Calculations on a single gas-phase pair of neutral Si and Br atoms (head-on approach along the lowest potential curve found, at the stated c.m. energy) with scalar-relativistic PBE0 (remark: not checked against measurements) yield a distance of closest approach (at 1000 eV) of 0.501 Å and a distance of closest approach (at 3000 eV) of 0.3281 Å.
With scalar-relativistic MP2, we obtain for an isolated pair of neutral Cl and Ge atoms (lowest electronic state found, head-on collision, by centre-of-mass energy) (remark: not checked against measurements) a distance of closest approach (at 1 eV) of 1.629 Å, a distance of closest approach (at 3 eV) of 1.567 Å, a distance of closest approach (at 10 eV) of 1.431 Å, a distance of closest approach (at 30 eV) of 1.238 Å, a distance of closest approach (at 100 eV) of 0.967 Å and a distance of closest approach (at 300 eV) of 0.721 Å.
Calculations on a single gas-phase pair of neutral Ca and Sb atoms (head-on approach along the lowest potential curve found, at the stated c.m. energy) with scalar-relativistic PBE0 (remark: not checked against measurements) yield a distance of closest approach (at 1 eV) of 2.211 Å, a distance of closest approach (at 3 eV) of 2.032 Å, a distance of closest approach (at 10 eV) of 1.751 Å, a distance of closest approach (at 30 eV) of 1.459 Å, a distance of closest approach (at 100 eV) of 1.142 Å and a distance of closest approach (at 300 eV) of 0.855 Å.
Calculations on a single gas-phase pair of neutral N and Br atoms (head-on approach along the lowest potential curve found, at the stated c.m. energy) with scalar-relativistic ωB97M-V (remark: not checked against measurements) yield a distance of closest approach (at 1 eV) of 1.398 Å, a distance of closest approach (at 3 eV) of 1.334 Å, a distance of closest approach (at 10 eV) of 1.206 Å, a distance of closest approach (at 30 eV) of 1.041 Å, a distance of closest approach (at 100 eV) of 0.825 Å and a distance of closest approach (at 300 eV) of 0.604 Å.